Simulation summary

When Na₂LiFe₃O₆ (C2/m) is calculated with HSE06, the ρ is 4.309 g/cc, the average nearest-neighbour interatomic distance is 2.093 Å, the lattice constant a is 5.197 Å, the b lattice parameter is 9.004 Å, the c-axis lattice parameter is 5.487 Å and the interaxial angle β in the conventional cell is 108.2 deg.

We ran PBEsol on Na₂CrSnI₆ (R3) and found that its ρ is 4.579 g/cc, its average nearest-neighbour interatomic distance is 2.915 Å, its lattice constant a is 7.729 Å, its c-axis lattice parameter is 20.57 Å and its mean bond length between the Cr site and its 6 nearest neighbours is 2.821 Å.

When PbSi₂Ge₃ (Imm2) is calculated with r2SCAN, the ρ is 5.506 g/cc, the average nearest-neighbour interatomic distance is 2.445 Å, the lattice constant a is 4.072 Å, the b lattice parameter is 12.24 Å, the c-axis lattice parameter is 5.821 Å and the mean bond length between the Pb site and its 4 nearest neighbours is 2.695 Å.

We ran r2SCAN on KNaH₄N₂ (Pm) and found that its ρ is 1.601 g/cc, its average nearest-neighbour interatomic distance is 1.396 Å, its lattice constant a is 4.630 Å, its b lattice parameter is 3.623 Å, its c-axis lattice parameter is 5.910 Å and its interaxial angle β in the conventional cell is 99.88 deg.

We ran r2SCAN on CdZnTe2 (P3m1) and found that its ρ is 5.644 g/cc, its average nearest-neighbour interatomic distance is 2.701 Å, its lattice constant a is 4.461 Å, its c-axis lattice parameter is 7.393 Å and its mean bond length between the Cd site and its 4 nearest neighbours is 2.806 Å.

When Cs3Rb2AgSb2 (R-3m) is calculated with r2SCAN, the ρ is 4.351 g/cc, the average nearest-neighbour interatomic distance is 3.392 Å, the lattice constant a is 6.376 Å, the c-axis lattice parameter is 29.95 Å and the mean bond length between the Ag site and its 2 nearest neighbours is 2.690 Å.

We ran r2SCAN on BaZn₂AgGa (I4mm) and found that its ρ is 6.548 g/cc, its average nearest-neighbour interatomic distance is 2.779 Å, its lattice constant a is 4.583 Å, its c-axis lattice parameter is 10.76 Å, its average nearest-neighbor distance around Zn (CN = 4) is 2.638 Å and its average nearest-neighbor distance around Ag (CN = 4) is 2.697 Å.

When Ba₂Eu₂InGa₃Al₄ (I4mm) is calculated with PBEsol, the ρ is 5.439 g/cc, the average nearest-neighbour interatomic distance is 2.900 Å, the lattice constant a is 6.254 Å, the c-axis lattice parameter is 15.78 Å and the mean bond length between the Eu site and its 8 nearest neighbours is 3.232 Å.

When Ag₂CdS₄ (I4₁/a) is calculated with r2SCAN, the ρ is 5.367 g/cc, the average nearest-neighbour interatomic distance is 2.428 Å, the lattice constant a is 6.806 Å, the c-axis lattice parameter is 12.19 Å and the mean bond length between the S site and its 2 nearest neighbours is 2.390 Å.

When Cs₂ThSnS₄ (P2/m) is calculated with r2SCAN, the ρ is 4.867 g/cc, the average nearest-neighbour interatomic distance is 2.994 Å, the lattice constant a is 7.441 Å, the b lattice parameter is 4.268 Å, the c-axis lattice parameter is 8.359 Å and the interaxial angle β in the conventional cell is 106.8 deg.

When La₃YSb₂Se₂ (Pm) is calculated with r2SCAN, the ρ is 6.153 g/cc, the average nearest-neighbour interatomic distance is 3.073 Å, the lattice constant a is 7.623 Å, the b lattice parameter is 4.435 Å, the c-axis lattice parameter is 7.685 Å and the interaxial angle β in the conventional cell is 109.6 deg.

When Cd₅MgSe₄Te₂ (P3m1) is calculated with r2SCAN, the ρ is 5.253 g/cc, the average nearest-neighbour interatomic distance is 2.678 Å, the lattice constant a is 4.422 Å, the c-axis lattice parameter is 21.61 Å and the mean bond length between the Mg site and its 4 nearest neighbours is 2.628 Å.

We ran HSE06 on Hg₆SeSTe₄ (C2) and found that its ρ is 7.835 g/cc, its average nearest-neighbour interatomic distance is 2.557 Å, its lattice constant a is 21.40 Å, its b lattice parameter is 4.828 Å, its c-axis lattice parameter is 7.875 Å and its interaxial angle β in the conventional cell is 108.1 deg.

We ran PBEsol on Lu2Mn3Fe (R-3m) and found that its ρ is 11.01 g/cc, its average nearest-neighbour interatomic distance is 2.592 Å, its lattice constant a is 4.869 Å, its c-axis lattice parameter is 12.58 Å and its mean bond length between the Lu site and its 16 nearest neighbours is 2.940 Å.

We ran r2SCAN on Ta₂Mo₃Ni (R3̄m) (remark: doubtful: two programs disagree under PBEsol) and found that its ρ is 12.40 g/cc.

When Sr₂CaSbBr₂Cl (P4/mmm) is calculated with r2SCAN, the ρ is 3.566 g/cc, the average nearest-neighbour interatomic distance is 3.121 Å, the lattice constant a is 6.306 Å, the c-axis lattice parameter is 6.232 Å, the average nearest-neighbor distance around Br (CN = 4) is 3.135 Å and the average nearest-neighbor distance around Cl (CN = 4) is 3.153 Å.

We ran r2SCAN on Zr2As (I4/mmm) and found that its ρ is 7.223 g/cc, its average nearest-neighbour interatomic distance is 2.784 Å, its lattice constant a is 3.944 Å, its c-axis lattice parameter is 15.22 Å and its mean first-shell distance at the Zr site is 2.838 Å.

We ran r2SCAN on YInSi₂O₇ (C2) and found that its ρ is 4.498 g/cc, its average nearest-neighbour interatomic distance is 1.730 Å, its lattice constant a is 6.776 Å, its b lattice parameter is 8.781 Å, its c-axis lattice parameter is 4.711 Å and its interaxial angle β in the conventional cell is 101.6 deg.

We ran r2SCAN on KAlSe₂ (C2) and found that its ρ is 2.709 g/cc, its average nearest-neighbour interatomic distance is 2.607 Å, its lattice constant a is 12.61 Å, its b lattice parameter is 7.315 Å, its c-axis lattice parameter is 6.111 Å and its interaxial angle β in the conventional cell is 103.1 deg.

When MgCu₂B₂ (I4/mmm) is calculated with r2SCAN, the ρ is 5.452 g/cc, the average nearest-neighbour interatomic distance is 2.049 Å, the lattice constant a is 3.476 Å, the c-axis lattice parameter is 8.725 Å and the mean bond length between the Cu site and its 4 nearest neighbours is 2.215 Å.

When hcp Pd (P6₃/mmc) is calculated with r2SCAN, the ρ is 11.73 g/cc, the average nearest-neighbour interatomic distance is 2.742 Å, the lattice constant a is 2.742 Å, the c-axis lattice parameter is 4.624 Å and the mean bond length between the Pd site and its 12 nearest neighbours is 2.772 Å. Measurements on Pd (Fm-3m) find a density of 12 g/cm³ (near STP).

When Sc2SeS (R-3m) is calculated with r2SCAN, the ρ is 4.387 g/cc, the average nearest-neighbour interatomic distance is 2.619 Å, the lattice constant a is 3.763 Å, the c-axis lattice parameter is 18.61 Å and the minimum pair distance r_min around Sc sites is 2.563 Å.

When Ag₆InSn (P6̄m2) is calculated with r2SCAN, the ρ is 9.830 g/cc, the average nearest-neighbour interatomic distance is 2.942 Å, the lattice constant a is 5.996 Å, the c-axis lattice parameter is 4.779 Å and the mean bond length between the Ag site and its 12 nearest neighbours is 2.971 Å.

When Au₂LiZn₄ (R3̄m) is calculated with r2SCAN, the ρ is 9.799 g/cc, the average nearest-neighbour interatomic distance is 2.582 Å, the lattice constant a is 4.350 Å, the c-axis lattice parameter is 20.55 Å and the mean bond length between the Li site and its 14 nearest neighbours is 2.834 Å.